DFT results

- OH-terminated α-cristobalite SiO<sub>2</sub>(101) bearing 4.9 single Si–OH groups per square nanometer, F atom (bonded to Nb; accepting an H bond from O; one of 4 alike) of intact adsorbed NbF5, adsorbed at an areal density of 0.61/nm²: HSE06 ΔSCF on r²SCAN+rVV10 geometries (remark: its lab check passed, but had no case like this) core-level F 1s binding energy (from the vacuum level of the adsorbate-free surface, calibrated to one measured line) 691.49 eV
- bare Ru(0001), F atom (bonded to Mo, and to Ru of the surface; F-Mo 1.98 Å, F-surface Ru 2.15 Å; one of 3 alike) of intact adsorbed MoF6, coverage 0.99 per nm²: r²SCAN ΔSCF on r²SCAN+rVV10 geometries (remark: its lab check passed, but had no case like this; at best metastable, as a reacted form is lower) core-level F 1s binding energy (from the Fermi level, calibrated to one measured line) 683.95 eV
- a-HfO<sub>2</sub> with OH coverage of 6.7 nm⁻², F atom (bonded to B, and to Hf of the surface) of intact adsorbed BF3, adsorbed at an areal density of 0.84/nm²: HSE06 ΔSCF on r²SCAN+rVV10 geometries (remark: its lab check passed, but had no case like this; one small patch, and a learned potential made the glass; a bond of the surface opens) core-level F 1s binding energy (from the vacuum level of the adsorbate-free surface, calibrated to one measured line) 690.68 eV
- bare (100)-oriented silicon surface with asymmetric dimers in a primitive (2×2) pattern, F atom (bonded to C, and to Si of the surface) of intact adsorbed CH3F, adsorbed at an areal density of 0.85/nm²: PBEsol ΔSCF on r²SCAN+rVV10 geometries (remark: less sure, as electrons probably drifted into a level that the hole pulls down) core-level F 1s binding energy (from the vacuum level of the adsorbate-free surface, calibrated to one measured line) 692.37 eV
- amorphous Al<sub>2</sub>O<sub>3</sub> bearing 7.2 fluorine atoms per square nanometer, F atom (bonded to 2 Al of the surface) of reacted NF3 (split into NO (with O from the slab, with no bond to the surface) and 3 × F (on Al)), adsorbed at an areal density of 0.90/nm²: PBEsol ΔSCF on r²SCAN+rVV10 geometries (remark: its lab check passed, but had no case like this; one small patch, and a learned potential made the glass; the surface is metastable, as it has a lower form; other products may be lower) core-level F 1s binding energy (from the vacuum level of the adsorbate-free surface, calibrated to one measured line) 693.19 eV
- bare non-crystalline InGaZnO<sub>4</sub>, F atom (bonded to B; one of 2 alike) of intact adsorbed BF3, adsorbed at an areal density of 0.86/nm²: PBEsol ΔSCF on r²SCAN+rVV10 geometries (remark: its lab check passed, but had no case like this; one small patch, and a learned potential made the glass) core-level F 1s binding energy (from the vacuum level of the adsorbate-free surface, calibrated to one measured line) 691.66 eV
- TiN(100) (clean surface), F atom (bonded to Ti of the surface; one of 3 alike) of reacted ClF3 (split into Cl (on Ti) and 3 × F (on Ti)), adsorbed at an areal density of 0.86/nm²: r²SCAN ΔSCF on r²SCAN+rVV10 geometries (remark: its lab check passed, but had no case like this; other products may be lower) core-level F 1s binding energy (from the Fermi level, calibrated to one measured line) 683.93 eV